Simulation summary

According to r²SCAN+D3(BJ), chalcopyrite CuBS$_{2}$ (remark: without LO-TO splitting) has a highest zone-center phonon frequency of 665 cm⁻¹.
At the r2SCAN level, MgCd$_{2}$SSe$_{2}$ (P3m1, no. 156) (remark: without LO-TO splitting) shows a highest zone-center phonon frequency of 280 cm⁻¹.
At the MACE-MPA-0 (machine-learned potential) level, Ta$_{4}$RhCu (Cmmm, no. 65) (remark: without LO-TO splitting) shows a highest zone-center phonon frequency of 132 cm⁻¹.
At the SevenNet-l3i5 (machine-learned potential) level, LaTlSe2 (R-3m) (remark: without LO-TO splitting) shows a highest zone-center phonon frequency of 136 cm⁻¹.
According to PBEsol, wurtzite MgTe (P6$_{3}$mc, no. 186) (under 3 GPa) (remark: without LO-TO splitting) has a highest zone-center phonon frequency of 285 cm⁻¹.
At the SOGGA level, RbAu$_{2}$PSe$_{4}$ (I222, no. 23) (under 1.5 GPa) (remark: without LO-TO splitting) shows a highest zone-center phonon frequency of 421 cm⁻¹.
At the HSE06 level, InAlTe$_{3}$ (Cc, no. 9) (remark: without LO-TO splitting) shows a highest zone-center phonon frequency of 351 cm⁻¹.
According to MACE-MPA-0 (machine-learned potential), InGa3P3Sb (Pm) (remark: without LO-TO splitting) has a highest zone-center phonon frequency of 327 cm⁻¹.